First-principles data

| Crystal | Space group | System | Method | Remark | Self-trapping energy [eV] |
|---|---|---|---|---|---|
| CuScS2 | P3m1 | small electron polaron | DFT (r2SCAN) | no self-trapped carrier was found | 0.00 |